crystal & case & functional & remark & result \\
\hline
a-HfO$_{2}$ slab with 6.7 surface OH per nm² & reaction O-[C3H9Si]* + ZrCp(NMe2)3 → O-Zr(C5H5)(NMe2)2* + [C3H9Si]NMe2 (ZrCp(NMe2)3 = (cyclopentadienyl)tris(dimethylamido)zirconium) at a full inhibitor layer of (dimethylamino)trimethylsilane (bound by SiMe3(NMe2) + H* → SiC3H9* + C2H7N; 2.5 per nm²), 10 Pa gas pressure, 1.19 nm² cell & transition-state theory on ωB97M-V//r2SCAN+rVV10 & not checked against measurements; a higher saddle may lie on the way; from a constrained structure, not a true saddle; one patch of a glass that a learned potential made; with estimated vibrations & log10 of the first-order rate constant for reaction of the adsorbed species, in s⁻¹, at 250 °C -16.7 \\
model SiOCH: methylated a-SiO$_{2}$, 2.8 Si-CH$_{3}$ nm⁻², 1.4 OH nm⁻² & reaction O-H* + SiH(NMe2)3 → O-SiH(NMe2)2* + HNMe2 (SiH(NMe2)3 = tris(dimethylamino)silane) at a full inhibitor layer of (dimethylamino)trimethylsilane (bound by SiMe3(NMe2) + H* → SiC3H9* + C2H7N; 0.7 per nm²), 10 Pa gas pressure, 1.45 nm² cell & transition-state theory on HSE06-D3(BJ)//r2SCAN+rVV10 & not checked against measurements; one patch of a glass that a learned potential made; the slab may have a lower form; with estimated vibrations & log10 of the first-order rate constant for reaction of the adsorbed species, in s⁻¹, at 250 °C -10.2 \\
tungsten (110) surface with an ordered (2×1) oxygen adlayer in three-fold hollows at half-monolayer coverage & reaction [C6H6N]* + Ru(EtCp)2 → EtCp* + [C6H6N]Ru(EtCp) (Ru(EtCp)2 = bis(ethylcyclopentadienyl)ruthenium) at a full inhibitor layer of aniline (bound by aniline → C6H6N* + ½ H2; 3.5 per nm²), less one molecule per cell,, 10 Pa gas pressure, 1.70 nm² cell & transition-state theory on rev-vdW-DF2//r2SCAN+rVV10 & not checked against measurements; a lower path may exist; an inhibitor lifts off the surface, over an unknown barrier; from a constrained structure, not a true saddle; with estimated vibrations & log10 of the first-order rate constant for reaction of the adsorbed species, in s⁻¹, at 250 °C -20.5 \\
bare Ru(0001) & reaction Hf(NMe2)4 → Hf(NMe2)3* + NMe2* (Hf(NMe2)4 = tetrakis(dimethylamido)hafnium) at a full inhibitor layer of 1-hexene (bound by BuCHCH2 → C6H11* + ½ H2; 4.4 per nm²), 1.57 nm² cell, gas at 10 Pa & transition-state theory on rev-vdW-DF2//r2SCAN+rVV10 & not checked against measurements; from a constrained structure, not a true saddle; with estimated vibrations & log10 of the first-order rate constant for reaction of the adsorbed species, in s⁻¹, at 250 °C -35.6 \\
bare Cu(111) & reaction Ru(tmm)(CO)3 → Ru(CO)3* + tmm* (Ru(tmm)(CO)3 = tricarbonyl(trimethylenemethane)ruthenium) at a full inhibitor layer of benzenethiol (bound by PhSH → C6H5S* + ½ H2; 5.4 per nm²), less one molecule per cell,, 1.48 nm² cell, gas at 10 Pa & transition-state theory on rev-vdW-DF2//r2SCAN+rVV10 & not checked against measurements; a lower path may exist; from a constrained structure, not a true saddle; includes a rearrangement of the surface; the inhibitors move aside, over an unknown barrier; the top may be a constrained point on the way into the layer; with estimated vibrations & log10 of the first-order rate constant for reaction of the adsorbed species, in s⁻¹, at 250 °C -29.3; log10 of the reaction probability at 250 °C -44.5 \\